Simulation summary

Q: What does DFT-r2SCAN give for CaPtAl₂Si [#107]?
A: The zz component of the Ca electric-field-gradient tensor in its principal axis system is 2.06 ×10²¹ V/m², the EFG asymmetry (Ca) is 0.00, the Ca quadrupolar coupling constant CQ (absolute value) is 2.03 MHz, the position of the highest-frequency peak in the calcium NQR spectrum is 0.435 MHz, the zz component of the Al electric-field-gradient tensor in its principal axis system is 2.06 ×10²¹ V/m² and the EFG asymmetry (Al) is 0.02.

Q: What does DFT-r2SCAN give for NaLi2Sc3S6 [C2/m]?
A: The zz component of the Na electric-field-gradient tensor in its principal axis system is -0.115 ×10²¹ V/m², the EFG asymmetry (Na) is 0.34, the Na quadrupolar coupling constant CQ (absolute value) is 0.290 MHz, the position of the highest-frequency peak in the sodium NQR spectrum is 0.148 MHz, the zz component of the Li electric-field-gradient tensor in its principal axis system is -0.007 ×10²¹ V/m² and the EFG asymmetry (Li) is 0.74.

Task: estimate the DFT-r2SCAN result for YNi2Al3 [P6/mmm].
Answer: zz component of the Al electric-field-gradient tensor in its principal axis system -2.01 ×10²¹ V/m², EFG asymmetry (Al) 0.84, Al quadrupolar coupling constant CQ (absolute value) 7.12 MHz and position of the highest-frequency peak in the aluminum NQR spectrum 1.94 MHz

Q: What does DFT-r2SCAN give for MnCmOTe2 [C2/m]?
A: The zz component of the O electric-field-gradient tensor in its principal axis system is 1.89 ×10²¹ V/m², the EFG asymmetry (O) is 0.35, the O quadrupolar coupling constant CQ (absolute value) is 1.17 MHz and the position of the highest-frequency peak in the oxygen NQR spectrum is 0.344 MHz.

Task: estimate the r2SCAN+rVV10 result for BiCdO₂At [#11].
Answer: zz component of the At electric-field-gradient tensor in its principal axis system 65.5 ×10²¹ V/m² and EFG asymmetry (At) 0.26

Q: What does r2SCAN+rVV10 give for Rb₂SnTeS₂ [#12]?
A: The zz component of the Sn electric-field-gradient tensor in its principal axis system is -14.3 ×10²¹ V/m², the EFG asymmetry (Sn) is 0.76, the zz component of the Te electric-field-gradient tensor in its principal axis system is 65.4 ×10²¹ V/m² and the EFG asymmetry (Te) is 0.04.

Q: What does r2SCAN+rVV10 give for RbNaHg2I6 [R3]?
A: The zz component of the Rb electric-field-gradient tensor in its principal axis system is 1.57 ×10²¹ V/m², the EFG asymmetry (Rb) is 0.00, the Rb quadrupolar coupling constant CQ (absolute value) is 5.05 MHz, the position of the highest-frequency peak in the rubidium NQR spectrum is 2.53 MHz, the zz component of the Na electric-field-gradient tensor in its principal axis system is 0.187 ×10²¹ V/m² and the EFG asymmetry (Na) is 0.00.

Task: estimate the r2SCAN+U result for CeIn₂GaI₆ [#146].
Answer: zz component of the Ga electric-field-gradient tensor in its principal axis system 0.41 ×10²¹ V/m², EFG asymmetry (Ga) 0.00, Ga quadrupolar coupling constant CQ (absolute value) 1.70 MHz and position of the highest-frequency peak in the gallium NQR spectrum 0.850 MHz

Q: What does DFT-r2SCAN give for potassium hexafluororuthenate(V) [#166]?
A: The zz component of the K electric-field-gradient tensor in its principal axis system is 1.07 ×10²¹ V/m², the EFG asymmetry (K) is 0.00, the K quadrupolar coupling constant CQ (absolute value) is 1.56 MHz, the position of the highest-frequency peak in the potassium NQR spectrum is 0.779 MHz, the zz component of the Ru electric-field-gradient tensor in its principal axis system is -0.66 ×10²¹ V/m² and the EFG asymmetry (Ru) is 0.01.

Task: estimate the r2SCAN+U result for nickel orthotellurate [#146].
Answer: zz component of the Te electric-field-gradient tensor in its principal axis system 0.86 ×10²¹ V/m² and EFG asymmetry (Te) 0.00

Task: estimate the DFT-r2SCAN result for SrHfO3 [P4/mbm].
Answer: zz component of the Sr electric-field-gradient tensor in its principal axis system 8.42 ×10²¹ V/m², EFG asymmetry (Sr) 0.42, Sr quadrupolar coupling constant CQ (absolute value) 62.1 MHz, position of the highest-frequency peak in the strontium NQR spectrum 10.2 MHz, zz component of the Hf electric-field-gradient tensor in its principal axis system 0.98 ×10²¹ V/m² and EFG asymmetry (Hf) 0.00

Q: What does DFT-r2SCAN give for Mg₂In₆Sn [#12]?
A: The zz component of the Mg electric-field-gradient tensor in its principal axis system is 0.46 ×10²¹ V/m², the EFG asymmetry (Mg) is 0.76, the Mg quadrupolar coupling constant CQ (absolute value) is 2.21 MHz, the position of the highest-frequency peak in the magnesium NQR spectrum is 0.607 MHz, the zz component of the Sn electric-field-gradient tensor in its principal axis system is -9.50 ×10²¹ V/m² and the EFG asymmetry (Sn) is 0.22.

Q: What does r2SCAN+rVV10 give for C₂₀H₁₂O₅W [#2]?
A: The zz component of the W electric-field-gradient tensor in its principal axis system is 19.0 ×10²¹ V/m² and the EFG asymmetry (W) is 0.42.

Task: estimate the r2SCAN+U result for Tl₂FeTiO₆ [#146].
Answer: zz component of the Fe electric-field-gradient tensor in its principal axis system 0.77 ×10²¹ V/m², EFG asymmetry (Fe) 0.00, zz component of the Ti electric-field-gradient tensor in its principal axis system 1.36 ×10²¹ V/m², EFG asymmetry (Ti) 0.00, Ti quadrupolar coupling constant CQ (absolute value) 8.10 MHz and position of the highest-frequency peak in the titanium NQR spectrum 1.74 MHz

Task: estimate the r2SCAN+rVV10 result for RbYAuTe₃ [#63].
Answer: zz component of the Rb electric-field-gradient tensor in its principal axis system 1.24 ×10²¹ V/m², EFG asymmetry (Rb) 0.60, Rb quadrupolar coupling constant CQ (absolute value) 4.00 MHz, position of the highest-frequency peak in the rubidium NQR spectrum 2.11 MHz, zz component of the Y electric-field-gradient tensor in its principal axis system -3.51 ×10²¹ V/m² and EFG asymmetry (Y) 0.81

Task: estimate the r2SCAN+rVV10 result for K₃Bi₃SnTe₈ [#166].
Answer: zz component of the K electric-field-gradient tensor in its principal axis system -1.20 ×10²¹ V/m², EFG asymmetry (K) 0.05, K quadrupolar coupling constant CQ (absolute value) 1.75 MHz, position of the highest-frequency peak in the potassium NQR spectrum 0.875 MHz, zz component of the Bi electric-field-gradient tensor in its principal axis system 3.40 ×10²¹ V/m² and EFG asymmetry (Bi) 0.97

Q: What does DFT-r2SCAN give for La₃Zn₂Ga₃ [#63]?
A: The zz component of the Zn electric-field-gradient tensor in its principal axis system is 2.54 ×10²¹ V/m², the EFG asymmetry (Zn) is 0.12, the Zn quadrupolar coupling constant CQ (absolute value) is 7.50 MHz and the position of the highest-frequency peak in the zinc NQR spectrum is 2.24 MHz.

Q: What does DFT-r2SCAN give for AgCrZrSe₄ [#74]?
A: The zz component of the Zr electric-field-gradient tensor in its principal axis system is -2.85 ×10²¹ V/m², the EFG asymmetry (Zr) is 0.92, the Zr quadrupolar coupling constant CQ (absolute value) is 12.1 MHz and the position of the highest-frequency peak in the zirconium NQR spectrum is 3.25 MHz.

Task: estimate the DFT-r2SCAN result for MgHf2Pt3 [Imma].
Answer: zz component of the Mg electric-field-gradient tensor in its principal axis system -0.15 ×10²¹ V/m², EFG asymmetry (Mg) 0.79, Mg quadrupolar coupling constant CQ (absolute value) 0.742 MHz and position of the highest-frequency peak in the magnesium NQR spectrum 0.203 MHz

Task: estimate the DFT-r2SCAN result for TiAuZnAl [#47].
Answer: zz component of the Ti electric-field-gradient tensor in its principal axis system -0.57 ×10²¹ V/m², EFG asymmetry (Ti) 0.28, Ti quadrupolar coupling constant CQ (absolute value) 3.40 MHz, position of the highest-frequency peak in the titanium NQR spectrum 0.724 MHz, zz component of the Zn electric-field-gradient tensor in its principal axis system 3.41 ×10²¹ V/m² and EFG asymmetry (Zn) 0.70

Task: estimate the DFT-r2SCAN result for MgGa₄Al [#187].
Answer: zz component of the Mg electric-field-gradient tensor in its principal axis system 0.51 ×10²¹ V/m², EFG asymmetry (Mg) 0.00, Mg quadrupolar coupling constant CQ (absolute value) 2.46 MHz, position of the highest-frequency peak in the magnesium NQR spectrum 0.737 MHz, zz component of the Al electric-field-gradient tensor in its principal axis system 0.74 ×10²¹ V/m² and EFG asymmetry (Al) 0.00

Q: What does DFT-r2SCAN give for La₆RuIr₂Pt [#146]?
A: The zz component of the Ru electric-field-gradient tensor in its principal axis system is -4.99 ×10²¹ V/m², the EFG asymmetry (Ru) is 0.00, the Ru quadrupolar coupling constant CQ (absolute value) is 55.5 MHz and the position of the highest-frequency peak in the ruthenium NQR spectrum is 16.6 MHz.

Q: What does DFT-r2SCAN give for Sc2Ru3Ga3 [Pmmm]?
A: The zz component of the Sc electric-field-gradient tensor in its principal axis system is 1.57 ×10²¹ V/m², the EFG asymmetry (Sc) is 0.40, the Sc quadrupolar coupling constant CQ (absolute value) is 8.36 MHz and the position of the highest-frequency peak in the scandium NQR spectrum is 1.76 MHz.

Q: What does r2SCAN+rVV10 give for calcium phosphide [#164]?
A: The zz component of the P electric-field-gradient tensor in its principal axis system is 0.74 ×10²¹ V/m² and the EFG asymmetry (P) is 0.00.

Q: What does DFT-r2SCAN give for Ti3VRh2 [Cmmm]?
A: The zz component of the V electric-field-gradient tensor in its principal axis system is -4.45 ×10²¹ V/m², the EFG asymmetry (V) is 0.02, the V quadrupolar coupling constant CQ (absolute value) is 5.59 MHz, the position of the highest-frequency peak in the vanadium NQR spectrum is 1.20 MHz, the zz component of the Rh electric-field-gradient tensor in its principal axis system is 3.67 ×10²¹ V/m² and the EFG asymmetry (Rh) is 0.13.

Q: What does r2SCAN+rVV10 give for HoYNBr₃ [#12]?
A: The zz component of the Y electric-field-gradient tensor in its principal axis system is -9.25 ×10²¹ V/m², the EFG asymmetry (Y) is 0.88, the zz component of the N electric-field-gradient tensor in its principal axis system is 1.93 ×10²¹ V/m², the EFG asymmetry (N) is 0.29, the N quadrupolar coupling constant CQ (absolute value) is 0.956 MHz and the position of the highest-frequency peak in the nitrogen NQR spectrum is 0.787 MHz.

Q: What does DFT-r2SCAN give for Ba2Ni5Ge3 [Ibam]?
A: The zz component of the Ba electric-field-gradient tensor in its principal axis system is -17.2 ×10²¹ V/m², the EFG asymmetry (Ba) is 0.32, the Ba quadrupolar coupling constant CQ (absolute value) is 97.9 MHz and the position of the highest-frequency peak in the barium NQR spectrum is 49.8 MHz.

Q: What does r2SCAN+rVV10 give for CsTl2MgCl5 [Immm]?
A: The zz component of the Mg electric-field-gradient tensor in its principal axis system is -0.157 ×10²¹ V/m², the EFG asymmetry (Mg) is 0.81, the Mg quadrupolar coupling constant CQ (absolute value) is 0.755 MHz and the position of the highest-frequency peak in the magnesium NQR spectrum is 0.206 MHz.

Task: estimate the r2SCAN+rVV10 result for RbAgHfTeSeS [#11].
Answer: zz component of the Hf electric-field-gradient tensor in its principal axis system 8.98 ×10²¹ V/m², EFG asymmetry (Hf) 0.97, Hf quadrupolar coupling constant CQ (absolute value) 731 MHz, position of the highest-frequency peak in the hafnium NQR spectrum 141 MHz, zz component of the Te electric-field-gradient tensor in its principal axis system 22.3 ×10²¹ V/m² and EFG asymmetry (Te) 0.09

Task: estimate the r2SCAN+U result for K2NpI2Cl4 [I4/mmm].
Answer: zz component of the K electric-field-gradient tensor in its principal axis system 0.67 ×10²¹ V/m², EFG asymmetry (K) 0.00, K quadrupolar coupling constant CQ (absolute value) 0.971 MHz, position of the highest-frequency peak in the potassium NQR spectrum 0.485 MHz, zz component of the I electric-field-gradient tensor in its principal axis system 10.1 ×10²¹ V/m² and EFG asymmetry (I) 0.00

Q: What does DFT-r2SCAN give for TiTa₅ [#11]?
A: The zz component of the Ti electric-field-gradient tensor in its principal axis system is -0.48 ×10²¹ V/m², the EFG asymmetry (Ti) is 0.33, the Ti quadrupolar coupling constant CQ (absolute value) is 2.87 MHz and the position of the highest-frequency peak in the titanium NQR spectrum is 0.609 MHz.

Task: estimate the DFT-r2SCAN result for Y₄Ag₃Zn [#25].
Answer: zz component of the Zn electric-field-gradient tensor in its principal axis system 4.51 ×10²¹ V/m², EFG asymmetry (Zn) 0.13, Zn quadrupolar coupling constant CQ (absolute value) 13.3 MHz and position of the highest-frequency peak in the zinc NQR spectrum 3.98 MHz